{"formula": "HfSiO₄", "sg": "I4₁/amd, tetragonal", "case": "Ni_Hf defect, charge 0, spin 1, about C1 symmetry, nucleus: Ni with 6 O at 2.02 to 2.21 Å, part of the defect and with the most spin", "xc": "PBEsol on HSE06 geometries", "remark": "transition-metal guests' couplings missed their lab check; the orbital term is left out, and may be large", "axial ⁶¹Ni hyperfine coupling b (A∥ = a + 2b) [MHz]": 3.22}